Calculated properties

According to r2SCAN+rVV10, a freestanding HfO2 membrane with (101) faces and 8 cation layers, derived from the polar oIII polymorph (Pca2_1) (polar axis: c, biaxial strain: +1.5%, adsorbates per 37 Å² cell: 1 OH⁻ (positive face) + 1 H⁺ (negative face)) (remark: not checked against measurements) has an effective coordination number in cation layer 7 (counted from the polarization's positive face) of 6.5 and an effective coordination number in cation layer 8 (counted from the polarization's positive face) of 5.0.
According to r2SCAN+rVV10, a freestanding Hf0.5Zr0.5O2 membrane with (111) faces and 8 cation layers, derived from the polar oIII polymorph (Pca2_1) (P_s along c, interleaved Hf and Zr atomic layers, H⁺(ads) on the negative surface and OH⁻(ads) on the positive, 1 each per 45 Å² cell) (remark: not checked against measurements) has an effective coordination number in cation layer 7 (counted from the polarization's positive face) of 6.8 and an effective coordination number in cation layer 8 (counted from the polarization's positive face) of 5.9.
According to r2SCAN+rVV10, a freestanding ZrO2 membrane with (111) faces and 10 cation layers, derived from the polar oIII polymorph (Pca2_1) (polar along c, both faces bare) (remark: not checked against measurements) has an effective coordination number in cation layer 7 (counted from the polarization's positive face) of 6.5, an effective coordination number in cation layer 8 (counted from the polarization's positive face) of 6.5, an effective coordination number in cation layer 9 (counted from the polarization's positive face) of 6.6 and an effective coordination number in cation layer 10 (counted from the polarization's positive face) of 5.6.